First-principles data

[r2SCAN] amorphous oxide of In and Zn in the atomic ratio 5:1, In atom (neighbours O at 2.01, 2.07 and 2.17 Å; nearest metal Zn at 3.36 Å; 1.79 Å from the defect) with the most spin in its sphere at an O vacancy (charge +1; the missing O was bonded to 3 In; nearest metals In at 1.8 Å, In at 2.0 Å, In at 2.2 Å, In at 3.6 Å and In at 3.6 Å) (remark: not checked against measurements; a learned potential made the glass; this method's Ga and In couplings were 30 to 70% too small in two measured radicals; the isotropic part lacks core polarization; this form is never the stable one in HSE06): isotropic hyperfine constant A_iso of ¹¹⁵In = 2552 MHz, A_min(¹¹⁵In) (hyperfine principal value of smallest magnitude) = 2467 MHz, ¹¹⁵In hyperfine coupling tensor principal component (intermediate in magnitude) = 2468 MHz, ¹¹⁵In A-tensor principal value (largest by absolute value) = 2723 MHz
[LAK on r²SCAN geometries] low-density a-InGaZnO4 model with ρ = 5.53 g·cm⁻³, In atom (neighbours O at 2.06, 2.07, 2.07 and 2.08 Å; nearest metal In at 3.26 Å; 2.54 Å from the defect) at an O vacancy (charge +1; the missing O was bonded to 4 In; nearest metals In at 2.2 Å, In at 2.3 Å, In at 2.5 Å, In at 2.5 Å and Ga at 3.5 Å) (remark: not checked against measurements; a learned potential made the glass; the isotropic part lacks core polarization; this form is never the stable one in HSE06): isotropic hyperfine constant A_iso of ¹¹⁵In = 44.7 MHz, A_min(¹¹⁵In) (hyperfine principal value of smallest magnitude) = 43.2 MHz, ¹¹⁵In hyperfine coupling tensor principal component (intermediate in magnitude) = 44.6 MHz, ¹¹⁵In A-tensor principal value (largest by absolute value) = 46.3 MHz
[HSE06 on r²SCAN geometries] amorphous In-Ga-Zn oxide (In:Ga:Zn = 2:1:3), In atom (neighbours O at 2.13, 2.14, 2.21 and 2.23 Å; nearest metal Zn at 3.04 Å; 2.05 Å from the defect) with the most spin in its sphere at an O vacancy (charge +1; the missing O was bonded to 2 In and 2 Zn; nearest metals Zn at 2.0 Å, In at 2.0 Å, In at 2.4 Å, Zn at 2.8 Å and In at 3.4 Å) (remark: not checked against measurements; a learned potential made the glass; it may ionize in a larger cell; this method's Ga and In couplings were 30 to 70% too small in two measured radicals; the isotropic part lacks core polarization; this form is never the stable one in HSE06): isotropic hyperfine constant A_iso of ¹¹⁵In = 4531 MHz, A_min(¹¹⁵In) (hyperfine principal value of smallest magnitude) = 4458 MHz, ¹¹⁵In hyperfine coupling tensor principal component (intermediate in magnitude) = 4461 MHz, ¹¹⁵In A-tensor principal value (largest by absolute value) = 4673 MHz
[LAK on r²SCAN geometries] amorphous In-Ga-Zn-O (In:Ga:Zn = 5:1:6), In atom (neighbours O at 2.06, 2.09, 2.22, 2.23 and 2.35 Å; nearest metal Zn at 3.26 Å; 2.27 Å from the defect) at an O vacancy (charge +1; the missing O was bonded to 4 In; nearest metals In at 1.7 Å, In at 2.2 Å, In at 2.3 Å, In at 2.4 Å and Zn at 3.7 Å) (remark: not checked against measurements; a learned potential made the glass; it may ionize in a larger cell; the isotropic part lacks core polarization; this form is never the stable one in HSE06): isotropic hyperfine constant A_iso of ¹¹⁵In = 180 MHz, A_min(¹¹⁵In) (hyperfine principal value of smallest magnitude) = 180 MHz, ¹¹⁵In hyperfine coupling tensor principal component (intermediate in magnitude) = 180 MHz, ¹¹⁵In A-tensor principal value (largest by absolute value) = 181 MHz
[HSE06 on r²SCAN geometries] amorphous In-Ga-Zn-O (In:Ga:Zn = 2:1:2), In atom (neighbours O at 2.07, 2.10, 2.14, 2.16 and 2.24 Å; nearest metal In at 3.28 Å; 3.49 Å from the defect) at an O vacancy (charge +1; the missing O was bonded to 2 In, 1 Ga and 1 Zn; nearest metals Zn at 1.9 Å, In at 2.2 Å, Ga at 2.4 Å, In at 2.6 Å and Zn at 3.1 Å) (remark: not checked against measurements; a learned potential made the glass; it may ionize in a larger cell; this method's Ga and In couplings were 30 to 70% too small in two measured radicals; the isotropic part lacks core polarization; this form is never the stable one in HSE06): isotropic hyperfine constant A_iso of ¹¹⁵In = 125 MHz, A_min(¹¹⁵In) (hyperfine principal value of smallest magnitude) = 124 MHz, ¹¹⁵In hyperfine coupling tensor principal component (intermediate in magnitude) = 125 MHz, ¹¹⁵In A-tensor principal value (largest by absolute value) = 126 MHz
[r2SCAN] amorphous In-Ga-Zn-O (In:Ga:Zn = 3:1:1), In atom (neighbours O at 2.03, 2.04, 2.09 and 2.15 Å; nearest metal In at 3.22 Å; 2.35 Å from the defect) at an O vacancy (charge +1; the missing O was bonded to 2 In and 2 Zn; nearest metals Zn at 1.7 Å, In at 2.1 Å, Zn at 2.3 Å, In at 2.4 Å and In at 3.8 Å) (remark: not checked against measurements; a learned potential made the glass; it may ionize in a larger cell; this method's Ga and In couplings were 30 to 70% too small in two measured radicals; the isotropic part lacks core polarization; this form is never the stable one in HSE06): isotropic hyperfine constant A_iso of ¹¹⁵In = 112 MHz, A_min(¹¹⁵In) (hyperfine principal value of smallest magnitude) = 109 MHz, ¹¹⁵In hyperfine coupling tensor principal component (intermediate in magnitude) = 111 MHz, ¹¹⁵In A-tensor principal value (largest by absolute value) = 114 MHz
[HSE06 on r²SCAN geometries] amorphous oxide of In and Ga in the atomic ratio 1:1, In atom (neighbours O at 2.07, 2.10, 2.10, 2.16 and 2.26 Å; nearest metal In at 3.17 Å; 5.02 Å from the defect) at an O vacancy (charge +1; the missing O was bonded to 1 In and 2 Ga; nearest metals In at 1.5 Å, Ga at 1.8 Å, Ga at 3.5 Å, Ga at 3.5 Å and In at 3.5 Å) (remark: not checked against measurements; a learned potential made the glass; this method's Ga and In couplings were 30 to 70% too small in two measured radicals; the isotropic part lacks core polarization; this form is never the stable one in HSE06): isotropic hyperfine constant A_iso of ¹¹⁵In = 47.7 MHz, A_min(¹¹⁵In) (hyperfine principal value of smallest magnitude) = 44.2 MHz, ¹¹⁵In hyperfine coupling tensor principal component (intermediate in magnitude) = 44.9 MHz, ¹¹⁵In A-tensor principal value (largest by absolute value) = 54.0 MHz
[HSE06 on r²SCAN geometries] amorphous oxide of In and Zn in the atomic ratio 1:5, In atom (neighbours O at 2.06, 2.11, 2.19 and 2.19 Å; nearest metal Zn at 2.68 Å; 2.32 Å from the defect) with the most spin in its sphere at an O vacancy (charge +1; the missing O was bonded to 2 In and 2 Zn; nearest metals Zn at 2.0 Å, In at 2.3 Å, Zn at 2.5 Å, In at 2.9 Å and Zn at 3.3 Å) (remark: not checked against measurements; a learned potential made the glass; it may ionize in a larger cell; this method's Ga and In couplings were 30 to 70% too small in two measured radicals; the isotropic part lacks core polarization; this form is never the stable one in HSE06): isotropic hyperfine constant A_iso of ¹¹⁵In = 2234 MHz, A_min(¹¹⁵In) (hyperfine principal value of smallest magnitude) = 2195 MHz, ¹¹⁵In hyperfine coupling tensor principal component (intermediate in magnitude) = 2200 MHz, ¹¹⁵In A-tensor principal value (largest by absolute value) = 2308 MHz
[LAK on r²SCAN geometries] amorphous In-Ga-Zn-O (In:Ga:Zn = 1:1:4), In atom (neighbours O at 2.06, 2.08 and 2.08 Å; nearest metal Zn at 3.07 Å; 1.89 Å from the defect) with the most spin in its sphere at an O vacancy holding one H (charge 0; as H on metal; the missing O was bonded to 2 In and 2 Zn; nearest metals In at 1.9 Å, In at 2.2 Å, Zn at 2.3 Å, Zn at 2.5 Å and In at 3.5 Å) (remark: not checked against measurements; a learned potential made the glass; it may ionize in a larger cell; the isotropic part lacks core polarization; this form is never the stable one in HSE06): isotropic hyperfine constant A_iso of ¹¹⁵In = 2395 MHz, A_min(¹¹⁵In) (hyperfine principal value of smallest magnitude) = 2308 MHz, ¹¹⁵In hyperfine coupling tensor principal component (intermediate in magnitude) = 2312 MHz, ¹¹⁵In A-tensor principal value (largest by absolute value) = 2564 MHz
[LAK on r²SCAN geometries] amorphous oxide of In and Ga in the atomic ratio 2:1, In atom (neighbours O at 2.03, 2.07, 2.16, 2.19 and 2.21 Å; nearest metal Ga at 2.96 Å; 2.46 Å from the defect) at an O vacancy (charge +1; the missing O was bonded to 4 In; nearest metals In at 2.1 Å, In at 2.2 Å, In at 2.4 Å, In at 2.5 Å and Ga at 3.4 Å) (remark: not checked against measurements; a learned potential made the glass; it may ionize in a larger cell; the isotropic part lacks core polarization; this form is never the stable one in HSE06): isotropic hyperfine constant A_iso of ¹¹⁵In = 179 MHz, A_min(¹¹⁵In) (hyperfine principal value of smallest magnitude) = 173 MHz, ¹¹⁵In hyperfine coupling tensor principal component (intermediate in magnitude) = 174 MHz, ¹¹⁵In A-tensor principal value (largest by absolute value) = 189 MHz
[r2SCAN] amorphous oxide of In and Zn in the atomic ratio 1:2, In atom (neighbours O at 2.06, 2.13, 2.18, 2.32 and 2.43 Å; nearest metal In at 3.18 Å; 6.34 Å from the defect) at an O vacancy (charge +1; the missing O was bonded to 1 In and 3 Zn; nearest metals Zn at 1.7 Å, In at 1.8 Å, Zn at 2.2 Å, Zn at 2.7 Å and In at 3.2 Å) (remark: not checked against measurements; a learned potential made the glass; it may ionize in a larger cell; this method's Ga and In couplings were 30 to 70% too small in two measured radicals; the isotropic part lacks core polarization; this form is never the stable one in HSE06): isotropic hyperfine constant A_iso of ¹¹⁵In = 80.2 MHz, A_min(¹¹⁵In) (hyperfine principal value of smallest magnitude) = 79.9 MHz, ¹¹⁵In hyperfine coupling tensor principal component (intermediate in magnitude) = 80.1 MHz, ¹¹⁵In A-tensor principal value (largest by absolute value) = 80.7 MHz
[HSE06 on r²SCAN geometries] amorphous In-Ga-Zn-O (In:Ga:Zn = 1:2:1), In atom (neighbours O at 2.10, 2.21, 2.28 and 2.46 Å; nearest metal Ga at 2.87 Å; 2.55 Å from the defect) with the most spin in its sphere at an O vacancy holding one H (charge 0; as H on metal; the missing O was bonded to 1 In and 2 Ga; nearest metals Ga at 1.9 Å, In at 2.6 Å, Ga at 2.7 Å, In at 3.0 Å and In at 3.6 Å) (remark: not checked against measurements; a learned potential made the glass; this method's Ga and In couplings were 30 to 70% too small in two measured radicals; the isotropic part lacks core polarization; this form is never the stable one in HSE06): isotropic hyperfine constant A_iso of ¹¹⁵In = 7665 MHz, A_min(¹¹⁵In) (hyperfine principal value of smallest magnitude) = 7570 MHz, ¹¹⁵In hyperfine coupling tensor principal component (intermediate in magnitude) = 7582 MHz, ¹¹⁵In A-tensor principal value (largest by absolute value) = 7843 MHz